Calculated properties

[DFT (PBEsol)] cubic ReO3, DFT-r2SCAN optimised crystal structure: ballistic-limit conductance per cross-sectional area, current crossing the (001) plane = 0.494 ×10¹⁵ S/m², ballistic-limit conductance per cross-sectional area, current crossing the (110) plane = 0.587 ×10¹⁵ S/m², ballistic-limit conductance per cross-sectional area, current crossing the (111) plane = 0.619 ×10¹⁵ S/m²
[ωB97M-V//r2SCAN+rVV10] a-Al2O3 (7.2 OH/nm²), reaction O-H* + Ru(EtCp)2 → O-Ru(EtCp)* + EtCpH (Ru(EtCp)2 = bis(ethylcyclopentadienyl)ruthenium) at a full inhibitor layer of bis(dimethylamino)dimethylsilane (bound by SiMe2(NMe2)2 + H* → SiC4H12N* + C2H7N; 1.8 per nm²), less one molecule per cell,, 1.11 nm² surface unit cell (remark: not checked against measurements; an unconfirmed saddle; one patch of a glass that a learned potential made; the slab has a lower form): ΔE‡ relative to the separated reactants = 0.86 eV, ETS − EIS, with the adsorbed state as initial state (IS) = 2.17 eV, TS energy on the inhibited surface relative to that on the uninhibited surface, each at its best site = -0.17 eV
[DFT (r2SCAN)] indium zinc oxide (amorphous, 1 In per 1 Zn), Zn atom (bonded to 4 O; 3.93 Å from the defect) at an O vacancy (charge 0; the missing O was bonded to 3 In; nearest metals In at 1.8 Å, In at 1.9 Å, In at 2.7 Å, Zn at 3.0 Å and Zn at 3.3 Å) (remark: such values missed their lab check; a learned potential made the glass): nuclear quadrupole coupling constant C_Q of ⁶⁷Zn = -9.5 MHz, η (EFG) = 0.56
[RPBE + transition-state theory with a kT/h prefactor] near-interface oxygen vacancy in a-Al2O3/a-InGaZnO4, 5.1 Å into the amorphous Al2O3 from interface 2, total charge 0, reaction: the O vacancy + H2 → 2 H on its cations (remark: one path at one site in one model; not checked against measurements): log10 of the forward rate constant (s⁻¹) from the ZPE-corrected barrier at 125 °C = 5.5, log10 of the forward rate constant (s⁻¹) from the ZPE-corrected barrier at 400 °C = 8.8, log10 of the ZPE-corrected reverse rate constant in s⁻¹ at 125 °C = -5.4, log10 of the ZPE-corrected reverse rate constant in s⁻¹ at 400 °C = 2.3
[RPBE//rev-vdW-DF2] layer of Ti adatoms on the Si-terminated C49-TiSi2(021) surface (a < c < b setting), 1.36 nm² surface supercell (remark: not checked against measurements): average formation energy per adsorbate with respect to solid Ti, 0.7 adsorbates/nm² = -0.48 eV, average formation energy per adsorbate with respect to solid Ti, 3.7 adsorbates/nm² = -0.26 eV
[rev-vdW-DF2] substitutional Ag at a site 1.9 Å below the Pd(100) surface: h_Ag above the clean-surface top atomic plane = -1.90 angstrom, deviation of the silver atom from the regular lattice position = 0.03 angstrom, distance between Ag and the closest Pd atom = 2.77 angstrom, atoms-in-molecules (AIM) charge of silver = 0.14 e, maximum relaxation distance of any host atom = 0.05 angstrom
[DFT (r2SCAN)] CuAl2 in I4/mcm, H-O pair (interstitial H and interstitial O), θ phase structure, 96-site supercell, 4.39 Å apart, sharing no host neighbours, H beside 2 Al, O beside 4 Al: relaxation volume change ΔV_rel on pairing = 0.2 Å3, max. displacement of a matrix atom = 0.30 angstrom, QTAIM atomic charge q(H) = -0.90 e, minimum H-Al distance = 1.64 angstrom, QTAIM atomic charge q(O) = -1.83 e, minimum O-Al distance = 1.91 angstrom
[r2SCAN-D4//ωB97M-V] gas-phase reaction CH3F → CHF + H2 (remark: the same calculation in ωB97M-V missed its lab check on main-group barriers): ΔH‡ at 298 K for one step = 395.8 kJ/mol
[DFT (PBEsol)] Co in P63/mmc, free-standing 0.4 nm thick (0001) film, 2 atomic layers, 300 K, current along [1-100] (remark: not checked against measurements): ballistic Landauer conductance per width = 6.41 G₀/nm, ballistic conductance per unit cross-sectional area = 1.25 ×10¹⁵ S/m², ratio of ballistic conductance per cross-sectional area to that of the bulk = 1.15, electrical conductivity normalized to the bulk value for the same constant relaxation time = 1.31, G↑/(G↑ + G↓) in the ballistic limit (↑ = majority spin) = 44 %
[DFT (r2SCAN)] underdense amorphous InGaZnO4 of density 5.53 g/cm³, O atom (bonded to 3 Ga; 3.94 Å from the defect) at interstitial H (charge -1; as H on metal; nearest metals Zn at 1.8 Å, In at 1.9 Å, Ga at 2.6 Å, Zn at 2.7 Å and Ga at 3.4 Å) (remark: not checked against measurements; a learned potential made the glass; usually not the lowest form at this charge; without the cell's charged background, about 0.2 eV higher per unit of positive charge; with the core hole its sign may differ): initial-state O 1s core-level binding energy shift relative to the O average in the defect-free film = 0.75 eV, initial-state chemical shift of the O 1s XPS binding energy from the same atom's defect-free value = -0.01 eV
[DFT (r2SCAN)] N at the coincidence interface of Ir(111) with N-terminated wurtzite AlN(000-1), 1 solute per 0.77 nm², 4:3 surface unit cell match, twist angle 30°, AlN strain 1% and 1% (remark: not checked against measurements; an idealized interface, with no sites tried inside the AlN): free-surface segregation energy from an interstitial site in bulk Ir (negative if bound), solute on the Ir fracture surface = -4.47 eV
[B2GP-PLYP-D3(BJ)//ωB97X-D3(BJ)] GaFBr⁺ + F + 2e⁻ channel in electron ionization of gaseous GaF2Br (remark: not checked against measurements): thermodynamic threshold energy at 0 K = 13.52 eV
[r2SCAN+rVV10] lone tungsten atom on a free-standing one-layer 1H-WS2 membrane with a small pore of two neighbouring missing S columns, adatom at its binding site (remark: this method missed its lab check): absolute out-of-plane displacement from the sheet mid-plane = 1.46 angstrom
[PBE0-D3(BJ)//ωB97X-D3(BJ)] the gas-phase dissociative ionization e⁻ + AuCl(C2H4) → AuCl⁺ + C2H4 + 2 e⁻ (remark: not checked against measurements): thermodynamic threshold energy at 0 K = 12.44 eV
[PBE0-D3(BJ)//ωB97X-D3(BJ)] gas-phase ion-pair formation e⁻ + SiMe2(OSiMe3)2 → SiMe2(OSiMe3)⁺ + OSiMe3⁻ + e⁻, parent molecule: octamethyltrisiloxane (remark: not checked against measurements): thermodynamic threshold energy at 0 K = 8.85 eV
[rev-vdW-DF2] decomposition AlHBr2* → AlHBr* + Br* over Al-terminated γ-TiAl(110) (remark: this method puts whole depositions too far uphill): reaction energy with each species adsorbed separately = 0.26 eV